Computed values

Crystal & System & Theory & Remark & Result \\
\hline
Si (Fd-3m) with Bi on 0.781% of the Si sites (3.9×10²⁰ cm⁻³) & periodic array of neutral dopants, at the undoped r2SCAN lattice, no spin-orbit coupling & r²SCAN & not checked against measurements & ε$_F$ − ε$_c$ for the undoped host with a jellium background at matched electron concentration 0.163 eV \\
rhombohedral (R3m) InGaZnO$_4$ in which 6.25% of the Zn is replaced by Ge ([Ge] = 7.7×10²⁰ cm⁻³) & ordered uncharged dopants in a crystal with separate gallium and zinc layers, r2SCAN-optimized lattice of the undoped material, spin-orbit effects ignored & LAK on r2SCAN geometries & not checked against measurements & ε$_F$ − ε$_c$ for the undoped host with a jellium background at matched electron concentration 1.390 eV \\
InGaZnO4 (R3m) with Ce on 25% of the In sites (3.1×10²¹ cm⁻³) & crystal with Ga and Zn in separate layers, periodic array of neutral dopants, at the undoped r2SCAN lattice, no spin-orbit coupling & TASK on r2SCAN geometries & not checked against measurements; dopant states pin the Fermi level, so the carrier count is an estimate & Fermi level relative to the conduction band minimum 0.614 eV \\
crystalline InGaZnO$_4$ (R3m) at a substitutional W doping level of 1.4×10²¹/cm³ (Ga-site fraction 11.1%) & periodically doped crystal, Ga and Zn segregated by layer, neutral dopants in a C$_s$ configuration, cell held at the pristine r2SCAN size and shape, no spin-orbit interaction & HSE06 on r2SCAN geometries & not checked against measurements; another form is close in energy, and other methods may prefer it & Fermi level relative to the conduction band minimum 1.327 eV \\
heavily hafnium-doped β-Ga$_2$O$_3$ (C2/m) with dopants occupying 4.17% of the gallium sites (1.6×10²¹ atoms/cm³) & neutral dopant in a periodic supercell, site coordinated by 6 O, undoped r2SCAN lattice parameters, C$_s$ site symmetry, without SOC & r²SCAN & not checked against measurements & Fermi level relative to the conduction band minimum 1.323 eV \\
β-Ga2O3 (C2/m) with H on 2.78% of the O sites (1.6×10²¹ cm⁻³) & periodic array of neutral dopants, site beside 3 Ga (1 of them tetrahedral), at the undoped r2SCAN lattice, site symmetry m, no spin-orbit coupling & HSE06 on r2SCAN geometries & not checked against measurements; another form is close in energy, and other methods may prefer it; the Fermi level is uncertain & Fermi level relative to the conduction band minimum 1.114 eV \\
crystalline InGaZnO$_4$ (R3m) at a substitutional W doping level of 1.4×10²¹/cm³ (Zn-site fraction 11.1%) & periodically doped crystal, Ga and Zn segregated by layer, neutral dopants in a C$_s$ configuration, cell held at the pristine r2SCAN size and shape, no spin-orbit interaction & r²SCAN & not checked against measurements & Fermi level relative to the conduction band minimum 1.828 eV \\
SiGe (F-43m) with Sb replacing 0.926% of the Ge atoms (2.2×10²⁰ cm⁻³) & neutral dopants arranged periodically in an ordered alloy, fixed undoped r2SCAN cell, without spin-orbit interaction & r²SCAN & not checked against measurements & Fermi level relative to the conduction band minimum 0.105 eV \\